Computed values

Q: What does r2SCAN give for Rb2BeCl4 (P21/m, no. 11)?
A: The r2SCAN gap without the coupling is 6.22 eV.

Task: estimate the r2SCAN result for TaPdPt2 (Pmmn, no. 59).
Answer: elastic constant (C11) 434 GPa, elastic constant (C12) 166 GPa, elastic constant (C13) 195 GPa, elastic constant (C22) 456 GPa, elastic constant (C23) 182 GPa and elastic constant (C33) 432 GPa

Task: estimate the r2SCAN+rVV10 result for PmH2Br (P-3m1).
Answer: energy of formation -1.26 eV per atom

Task: estimate the r2SCAN result for Mn2CoAl3 (P4/mmm, no. 123).
Answer: field gradient Vzz (Mn) 4.39 ×10²¹ V/m², field gradient's asymmetry (Mn) 0.00, quadrupole coupling size (Mn) 35.0 MHz, highest NQR line (Mn) 10.5 MHz, field gradient Vzz (Co) 1.59 ×10²¹ V/m² and field gradient's asymmetry (Co) 0.00